First-principles data

MnSnS4 in P2/m by r2SCAN+rVV10 and PBEsol+U => electronic contribution to the dielectric constant 14.0, ε0 − ε∞ 7.05, index of refraction 3.75, n_max − n_min 1.107, normal-incidence reflectivity from ε∞ 0.335, electronic polarizability 24.1 Å³ per formula unit
K2LaCl5 in Pnma, orthorhombic by hybrid DFT (HSE06) => electronic contribution to the dielectric constant 2.83, index of refraction 1.68, n_max − n_min 0.023, normal-incidence reflectivity from ε∞ 0.065, electronic polarizability 19.8 Å³ per formula unit
Sr5As3H in P63/mcm, hexagonal by hybrid DFT (HSE06) => electronic contribution to the dielectric constant 7.66, index of refraction 2.77, n_max − n_min 0.099, normal-incidence reflectivity from ε∞ 0.220, electronic polarizability 40.1 Å³ per formula unit
BaMnSi3O9 in P-6c2, hexagonal by hybrid DFT (HSE06) => electronic contribution to the dielectric constant 3.19, index of refraction 1.78, n_max − n_min 0.048, normal-incidence reflectivity from ε∞ 0.079, electronic polarizability 18.2 Å³ per formula unit
LaO(O2) in Cmcm, orthorhombic by r2SCAN and PBEsol => electronic contribution to the dielectric constant 8.53, ε0 − ε∞ 13.8, index of refraction 2.92, n_max − n_min 1.151, normal-incidence reflectivity from ε∞ 0.240, electronic polarizability 9.20 Å³ per formula unit
Cs4In2S5 in P-1, triclinic by hybrid DFT (HSE06) => electronic contribution to the dielectric constant 3.73, index of refraction 1.93, n_max − n_min 0.120, normal-incidence reflectivity from ε∞ 0.101, electronic polarizability 42.9 Å³ per formula unit
Sr2MnSn2O8 in C2/m, monoclinic by r2SCAN+U and HSE06 => electronic contribution to the dielectric constant 3.79, ε0 − ε∞ 6.44, index of refraction 1.95, n_max − n_min 0.227, normal-incidence reflectivity from ε∞ 0.103, electronic polarizability 20.9 Å³ per formula unit
Ba2AgO2F in R-3m, rhombohedral by DFT (r2SCAN) => electronic contribution to the dielectric constant 3.47, ε0 − ε∞ 7.20, index of refraction 1.86, n_max − n_min 0.085, normal-incidence reflectivity from ε∞ 0.091, electronic polarizability 14.6 Å³ per formula unit